Compound	Space group	System	Method	Result	experiment
monoclinic CrMoO₄	C2/m	-	PBE	density 5.59 g/cc; decomposition energy ΔEd (compound minus competing phases) 5 meV/atom; energy of cohesion 5.79 eV atom⁻¹	-
monoclinic BaSrSnO₄	C2/m	-	r²SCAN	density 6.18 g/cc; decomposition energy ΔEd (compound minus competing phases) 14 meV/atom; energy of cohesion 5.25 eV atom⁻¹	-
monoclinic Al(OH)F₂·H₂O	Cm	-	r2SCAN+rVV10	density 2.54 g/cc; decomposition energy ΔEd (compound minus competing phases) 18 meV/atom; energy of cohesion 4.53 eV atom⁻¹	-
tetragonal RbCl₂	I4/mmm	-	r²SCAN	density 2.45 g/cc; decomposition energy ΔEd (compound minus competing phases) 18 meV/atom; energy of cohesion 2.65 eV atom⁻¹	-
tetragonal AsTeO₄F	P4/n	-	r2SCAN+D4	density 4.70 g/cc; decomposition energy ΔEd (compound minus competing phases) -15 meV/atom	-
triclinic C₃H₇O₃Br	P1	-	r2SCAN+D4	density 1.83 g/cc; decomposition energy ΔEd (compound minus competing phases) 365 meV/atom	-
beta-HgS	-	-	r2SCAN+rVV10	density 7.54 g/cc; decomposition energy ΔEd (compound minus competing phases) 42 meV/atom; energy of cohesion 2.11 eV atom⁻¹	density 7.73 g/cm³ (β (black), powder), cohesive energy 95 kcal/mol (four-coordinate structure)
tetragonal Ca₅Ir₂N₆	I4/mmm	-	PBE	density 5.44 g/cc; decomposition energy ΔEd (compound minus competing phases) 28 meV/atom; energy of cohesion 4.89 eV atom⁻¹; N(EF) 0.63 per eV per atom	-
orthorhombic CeIr₂B₂	Fddd	-	r²SCAN	density 12.05 g/cc; energy of cohesion 6.95 eV atom⁻¹; N(EF) 0.53 per eV per atom	-
orthorhombic LiNiFeO₃	Imm2	-	r2SCAN+U	density 5.24 g/cc; decomposition energy ΔEd (compound minus competing phases) 6 meV/atom	-
cubic Mg₄Bi₃	I4̄3d	-	r2SCAN+rVV10	density 6.71 g/cc; energy of cohesion 2.35 eV atom⁻¹; N(EF) 0.633 per eV per atom	-
trigonal ScCo₂C₂	P3̄m1	-	r²SCAN	density 6.18 g/cc; decomposition energy ΔEd (compound minus competing phases) 57 meV/atom; energy of cohesion 5.97 eV atom⁻¹; N(EF) 0.57 per eV per atom	-
monoclinic BaFeAlO₄	C2	-	r2SCAN+U	density 4.30 g/cc	-
K3NBr6	C2/m	-	r²SCAN	density 2.92 g/cc; decomposition energy ΔEd (compound minus competing phases) 10 meV/atom; energy of cohesion 2.74 eV atom⁻¹	-
monoclinic YCoRu₃B₄	P2₁/m	-	r²SCAN	density 8.24 g/cc; decomposition energy ΔEd (compound minus competing phases) 16 meV/atom; energy of cohesion 6.33 eV atom⁻¹; N(EF) 0.09 per eV per atom	-
monoclinic Zn(OH)₂	Cm	-	r2SCAN+rVV10	density 3.73 g/cc; decomposition energy ΔEd (compound minus competing phases) 69 meV/atom; energy of cohesion 3.65 eV atom⁻¹	Zn(OH)2 (P212121): density 3.05 g/cm³ (288 to 298 K)
cubic MgNiH₃	Pm3̄m	-	PBEsol	density 3.93 g/cc; N(EF) 0.13 per eV per atom	-
KVTcO5	C2/c	-	r²SCAN	density 4.07 g/cc; energy of cohesion 5.45 eV atom⁻¹	-
trigonal Pb₂(BO₃)Br	P321	-	r2SCAN+rVV10	density 6.46 g/cc; decomposition energy ΔEd (compound minus competing phases) -4 meV/atom; energy of cohesion 5.01 eV atom⁻¹	-
Li4MgP2	Pmm2	-	LAK	density 1.76 g/cc	-
triclinic PtSe₂Br₆	P1̄	-	r2SCAN+rVV10	density 5.13 g/cc; decomposition energy ΔEd (compound minus competing phases) 60 meV/atom; energy of cohesion 2.49 eV atom⁻¹	-
CrAsO4	P21/c	-	PBE	density 5.36 g/cc; decomposition energy ΔEd (compound minus competing phases) 50 meV/atom; energy of cohesion 4.75 eV atom⁻¹	-
orthorhombic TlCuSb₂Te₄	Cmc2₁	-	PBEsol	density 7.07 g/cc	-
2H-MoTe₂	P6₃/mmc	-	r2SCAN+rVV10	density 7.54 g/cc; decomposition energy ΔEd (compound minus competing phases) -78 meV/atom; energy of cohesion 3.94 eV atom⁻¹	density 7.7 g/cm³, cohesive energy 4.05 eV per atom (heats of formation)
orthorhombic MgAgAl	Cmcm	-	r²SCAN	density 4.89 g/cc; decomposition energy ΔEd (compound minus competing phases) -7 meV/atom; energy of cohesion 2.87 eV atom⁻¹; N(EF) 0.19 per eV per atom	-
cubic ScSi	Pm3̄m	-	r²SCAN	density 3.32 g/cc; decomposition energy ΔEd (compound minus competing phases) 493 meV/atom; energy of cohesion 4.72 eV atom⁻¹; N(EF) 1.14 per eV per atom	ScSi (Cmcm): density 3.363 g/cm³ (X-ray)
β-KSiH₃	-	-	r²SCAN	density 1.46 g/cc; decomposition energy ΔEd (compound minus competing phases) 40 meV/atom; energy of cohesion 2.69 eV atom⁻¹	-
Mo3CoB3	Cmcm	-	r2SCAN+rVV10	density 8.88 g/cc; decomposition energy ΔEd (compound minus competing phases) -5 meV/atom; energy of cohesion 6.48 eV atom⁻¹; N(EF) 0.45 per eV per atom	-
tetragonal BaBe₂SiAs	I4mm	-	PBE	density 4.39 g/cc; energy of cohesion 3.67 eV atom⁻¹; N(EF) 0.23 per eV per atom	-
tetragonal Li₃Rh₄SiB₂	P4/mbm	-	PBE	density 6.50 g/cc; decomposition energy ΔEd (compound minus competing phases) 114 meV/atom; energy of cohesion 4.98 eV atom⁻¹; N(EF) 0.27 per eV per atom	-
monoclinic FeSbO₄	Cm	-	r²SCAN	density 6.03 g/cc; decomposition energy ΔEd (compound minus competing phases) 11 meV/atom; energy of cohesion 4.69 eV atom⁻¹	FeSbO4 (rutile, P42/mnm): density 6 g/cm³ (powder)
monoclinic NbBr₃Cl	Cc	no spin	r2SCAN+D4	density 4.36 g/cc	-